the H interstitial at SiO2/polar GaN interfaces (1.8 Å into the amorphous SiO2 from interface 1, the Ga face, (0001), of GaN against SiO2, bonded to 1 O at charge +1, bonded to 1 Ga at charge -1) was studied in r²SCAN (remark: one site in one model; the same calculation in HSE06 missed its lab check), where its ε(+1/-1) − E_VBM, GaN equals 1.87 eV. bilayer GaSe-type Ga2SeTe, AbbA BccB stacking, top layer flipped relative to the bottom one so that Te faces Te, top layer Te-Ga-Ga-Se from the bottom (stacking listed bottom to top, anions in uppercase) was studied in HSE06 on r2SCAN+rVV10 geometries (remark: not checked against measurements), where its theoretical VBM–CBM gap equals 1.88 eV. Within DD-PBE0 on HSE06 geometries, Tc incorporated on the Sn sublattice in rutile O2Sn (P4_2/mnm) (charge +2, spin 1/2, about D2h symmetry, nucleus: O with 3 Sn at 2.05 to 2.07 Å, 3.62 Å from the atom with the most spin, mean of 4 alike) is found to have a ¹⁷O A_iso of -1.02 MHz, an anisotropic part b of the ¹⁷O hyperfine interaction (A∥ = a_iso + 2b) of -0.41 MHz, a quadrupolar coupling constant χ of oxygen-17 of 6.72 MHz and a Voronoi spin population of the atom of 0.001 electrons. The F–Pt complex (F_i–Pt_Si) in c-Si (N↑ − N↓ equivalent to 1 μB at q = 0 and 0 μB at q = -1, higher-lying local minimum at q = 0) was studied in DD-r2SCAN (remark: such values missed their lab check), where its FWHM at 0 K of the luminescence from electron capture by a centre of charge 0 equals 0.12 eV and its photoluminescence linewidth at 0 K for recombination of a valence-band hole with the defect in charge state -1 equals 0.10 eV. Within r²SCAN, W substituting for Al at the coincidence interface of Al3Sc(111) with N-terminated WC-type TaN(0001) (substituting at the most open Al lattice site, areal density one solute per 0.87 nm², 1:4 cell matching, rotation angle 0°, TaN in-plane strains of -1.6% and -1.6%) (remark: not checked against measurements; an idealized interface, with no sites tried inside the TaN; a lower, rearranged form isn't counted) is found to have a segregation energy relative to a substitutional site in bulk Al3Sc (negative = favorable segregation) of -0.22 eV. Within HISS, the vacancy–Ca complex (Vac_Ga–Ca_Ga) in monoclinic Ga2O3 (on Ga bonded to 4 O at 1.84 Å on average and Ga bonded to 6 O at 2.00 Å on average, magnetization 2 μB per cell at charge 0 and 1 μB per cell at charge -1) (remark: the same atoms are lower as another defect; such values missed their lab check) is found to have a lattice relaxation energy in charge state 0, starting from the relaxed structure of charge state -1 of 1.36 eV, a dimensionless Huang–Rhys coupling constant S for the defect relaxing in charge state 0 from its charge -1 geometry of 35, a 1D effective phonon energy ħΩ, charge 0, 0/-1 CCD of 34 meV, a lattice relaxation energy in charge state -1, starting from the relaxed structure of charge state 0 of 1.46 eV, a dimensionless Huang–Rhys coupling constant S for the defect relaxing in charge state -1 from its charge 0 geometry of 35 and a 1D effective phonon energy ħΩ, charge -1, 0/-1 CCD of 37 meV. the aqueous-phase H2SO5 oxidation of the Si(SiH3)(OH)2-SiH3 cluster model of Si at its Si-Si bond (one-step oxidation by 1 molar preassociated etchant with 3 added explicit waters) was studied in ωB97M-V/SMD//B3LYP-D4 (remark: this method missed its lab check), where its electronic energy of the transition state relative to the separated reactants (2 Si-O bonds form, Si-Si breaks, O-O breaks and 2 H transfers) equals 40.0 kJ/mol. Within HSE, the F–B complex (F_C–B_Si) in 4H-CSi (P6_3mc) (4H polytype, charge +1, spin 1/2, on the hexagonal site of Si and the quasi-cubic site of C, about C1 symmetry, nucleus: Si with 1 F at 1.83 Å and 3 C at 1.83 to 1.85 Å, 3.47 Å from the atom with the most spin) (remark: this charge is never the stable one; the isotropic part lacks core polarization) is found to have a ²⁹Si HFC Axx (principal value of smallest magnitude) of -1.43 MHz, a ²⁹Si principal hyperfine coupling constant (intermediate in magnitude) of -2.01 MHz and a ²⁹Si A-tensor eigenvalue of greatest magnitude of -17.5 MHz. the surface reaction Co(CH2CHCH2)(CO)3_ads → Co(CH2CHCH)(CO)3_ads + H_ads on single-crystal Co(0001) was studied in r2SCAN+rVV10//rev-vdW-DF2 (remark: the same calculation in rev-vdW-DF2 missed its lab check; a ligand is bound by another atom than usual; its magnetic state may differ from rev-vdW-DF2's; it probably has a faster way to split), where its activation energy from the adsorbed reactant equals 0.78 eV. Within HSE, the F_O defect in a-In-Ga-Zn-O with a cation ratio of In:Ga:Zn = 2:1:1 (O site originally coordinated by Ga (1.87 Å) and two In (2.10 and 2.25 Å)) (remark: a learned potential made the glass; not checked against measurements; one site in one model) is found to have a Fermi level, counted upwards from the conduction band minimum, at which the ion takes two electrons and parts into a neutral O vacancy and a distant ion (charge +1) of 0.81 eV. Within harmonic transition-state theory on RPBE//rev-vdW-DF2, the reaction Ru(Me-amd)2(CO)2* → Ru(CH3NC(CH3)NCH2)(Me-amd)(CO)2* + H* on Al-terminated RuAl(100) precovered with 14.9 Al per nm² (1.61 nm² cell, Me-amd: N,N'-dimethylacetamidinate) (remark: the surface itself rearranges; the layer is metastable; may be too fast, as any rise to the separated fragments isn't counted; the reactant is unbound in this method, so this means little) is found to have a log10 kf(200 °C) in s⁻¹ of -1.9, a log10 kf(300 °C) in s⁻¹ of 0.7 and a log10 kf(400 °C) in s⁻¹ of 2.5. The N–N complex (N_O–N_O) in anatase O2Ti (I4_1/amd) (charge +1, spin 1/2, about Cs symmetry, nucleus: N with 1 N at 1.31 Å and 3 Ti at 2.05 to 2.23 Å, part of the defect and with the most spin) was studied in HSE (remark: this charge is never the stable one), where its p-projected spin magnetization within the atom's PAW sphere equals 0.236 electrons. the F-43m BAs host with magnesium incorporated at 1.56% of the boron lattice positions (5.7×10²⁰ cm⁻³) (periodically doped with neutral impurities, r2SCAN cell parameters from before doping, excluding SOC) was studied in HSE06 on r2SCAN geometries (remark: not checked against measurements), where its number of mobile holes per impurity atom equals 1 and its theoretical energy gap of the pure host crystal equals 1.821 eV. Within r2SCAN+rVV10//rev-vdW-DF2, CHCHCHCHCH on the (100) surface of iridium (remark: the same calculation in rev-vdW-DF2 missed its lab check; some starts fell apart, so it may be short-lived) is found to have a ΔE_form (ref. CH4(g) and H2(g)) of 3.55 eV. Within transition-state theory with Eckart tunneling on ωB97M-V//ωB97X-D3(BJ), the gas-phase abstraction Cu(P(CH3)3)(acac) + Cl → Cu(P(CH2)(CH3)2)(acac) + HCl (acac: acetylacetonate) (remark: not checked against measurements; overstated, as the saddle lies below the reactants; the pair may be trapped as a complex) is found to have a log10 of the fraction of collisions leading to reaction at 100 °C (high-pressure limit) of -0.3, a log10 of the fraction of collisions leading to reaction at 200 °C (high-pressure limit) of -0.8, a log10 of the fraction of collisions leading to reaction at 300 °C (high-pressure limit) of -1.2 and a log10 of the fraction of collisions leading to reaction at 400 °C (high-pressure limit) of -1.5. Within DD-PBE0 on HSE06 geometries, the vacancy–Hf complex (Vac_O–Hf_La) in A-type La2O3 (charge -2, spin 3/2, on the O site with 4 La at a mean 2.39 Å, about C3v symmetry, nucleus: La with 7 O at 2.36 to 2.80 Å, 3.69 Å from the atom with the most spin) (remark: hardly checked against measurements for such a metal; the ground state is unsure; the orbital term is left out, and may be large; the isotropic part lacks core polarization) is found to have an isotropic hyperfine constant a_iso of ¹³⁹La of 57.1 MHz and an anisotropic HF constant b of ¹³⁹La (defined by A∥ = a + 2b) of 6.86 MHz. the reaction Al(N(CH3)2)(acac)* → Al(N(CH3)2)* + acac* on Al-terminated Ni2Al3(10-11) (acac: acetylacetonate) was studied in RPBE//rev-vdW-DF2, where its activation energy from the adsorbed reactant equals 1.21 eV. Within G0W0@ωB97X-D3(BJ)//ωB97X-D3(BJ), gaseous NbO(OH)2 (name: dihydroxooxoniobium) (remark: not checked against measurements) is found to have an electron binding energy of occupied level 1, numbered downward from the highest with degenerate levels taken together of 7.9 eV, an electron binding energy of occupied level 2, numbered downward from the highest with degenerate levels taken together of 11.9 eV, an electron binding energy of occupied level 3, numbered downward from the highest with degenerate levels taken together of 11.9 eV, an electron binding energy of occupied level 4, numbered downward from the highest with degenerate levels taken together of 12.2 eV, an electron binding energy of occupied level 5, numbered downward from the highest with degenerate levels taken together of 12.8 eV and an electron binding energy of occupied level 6, numbered downward from the highest with degenerate levels taken together of 13.7 eV. The reaction O-Si(NMe2)3* + H2O → O-Si(NMe2)2(OH)* + HNMe2 (co-reactant's ligand exchange; following O-H* + Si(NMe2)4 → O-Si(NMe2)3* + HNMe2; the grafted Si is bonded to one O of the surface) on hydroxylated α-cristobalite SiO2(101) (single silanols, 4.9 OH/nm²) (computational cell spanning 1.63 nm^2) was studied in r2SCAN+rVV10, where its top of the slab's occupied states referenced to vacuum before the step equals -5.37 eV, its E_LUMO − E_vac of the slab before reaction equals -0.88 eV, its vacuum-aligned highest occupied eigenvalue of the slab in the final state without any gas-phase product equals -5.02 eV and its lowest unoccupied energy level of the product slab with respect to vacuum, without any gaseous by-product equals -1.27 eV. a CaTiO3–CaHfO3 perovskite superlattice with (111) orientation (2 and 2 cation planes in turn, stress-free, space group Pc, pseudocubic axes a ≤ b ≤ c, single domain at 0 K and fixed strain) was studied in GGA-PBEsol (remark: the same calculation in r2SCAN+rVV10 missed its lab check; r2SCAN+rVV10 overestimates undoped CaTiO3's permittivity), where its effective dielectric permittivity across the layers for a field swing of ±1 MV/cm equals 60.1, its polarization change ΔP from a field of 1 MV/cm perpendicular to the layers, in the stiffer sense equals 5.23 μC/cm², its energy density stored at 1 MV/cm normal to the layers, in the stiffer sense equals 2.60 J/cm³, its polarization induced by 1 MV/cm normal to the layers, in the softer sense equals 5.24 μC/cm² and its stored electrical energy per unit volume at 1 MV/cm normal to the layers, in the softer sense equals 2.60 J/cm³. Within r2SCAN+rVV10, an individual Au adatom at the Ti(0001) B-step with triangular microfacets is found to have an adsorption energy difference between the foot of the step and the terrace (step minus terrace, negative if the step is favored) of -0.388 eV. An In atom (bonded to 5 O; 3.19 Å from the defect) at interstitial H (charge -1; as a hydroxyl; nearest metals Zn at 2.6 Å, Zn at 2.7 Å, Zn at 2.9 Å, Ga at 3.0 Å and In at 3.2 Å) in a-In–Ga–Zn–O with cation ratio In:Ga:Zn = 1:3:6 was studied in r²SCAN (remark: not checked against measurements; a learned potential made the glass; it may ionize in a larger cell; metals trap two of the electrons, and in HSE06 such forms are almost never as stable as charge +1; without the cell's charged background, about 0.2 eV higher per unit of positive charge; with the core hole its sign may differ), where its In 1s binding energy shift without final-state effects, relative to the In average in the defect-free film equals -0.17 eV and its initial-state ΔBE(In 1s) vs. the same atom without the defect equals 0.06 eV. Within rev-vdW-DF2 on r2SCAN+rVV10 geometries, the reaction Si-C + HCl → Si-Cl + H-C of one molecule with one Si-C bond in Si42C10O64 model of amorphous silicon oxycarbide containing 9 at.% carbon and no hydrogen (for cleavage of one typical Si–C bond of length 1.89 Å, Si center bound to 2 O and 2 C, departing C bound to 4 Si, angles at C of 82°, 112° and 120° to the bond) (remark: barely checked against measurements; the glass is a bond-switching model; probably about 0.2 eV too low, to judge by coupled cluster on molecules) is found to have a relative TS energy ΔETS (w.r.t. the gas-phase reactant and guest-free glass) of 2.81 eV and an Ea (from the molecule's lowest state next to the bond) of 3.21 eV. defect complex of an oxygen vacancy and an added nitrogen atom near the a-ZrO2/a-SiO2 heterointerface (1.2 angstroms inside the ZrO2 (amorphous) from interface 1) was studied in HSE (remark: one site in one model; the defect moves or rebonds away from this site; includes a wider rearrangement of the stack; not checked against measurements), where its Eb(N) at constant q = +1 (vs. free N atom, Eb > 0 means bound) equals 4.14 eV.